Calculated properties

PBEsol+D3(BJ) gives SrCa3O4 [Pm-3m] (+1% biaxial strain in the (001) plane) an atomic volume of 14 Å³ per atom.
DFT-PBEsol gives CsYCdBr6 [P312] a theoretical smallest valence-to-conduction band gap at the same k-point of 3.344 eV.
Hartree-Fock gives NaCaLuH6 [P-6] (at 5 GPa) (remark: without LO-TO splitting) a highest-frequency Γ mode without LO–TO splitting of 1385 cm-1.
DFT-r2SCAN gives In4Bi3N [P-43m] a DOS within ~0.4 eV of E_F of 0.453 states/eV per atom.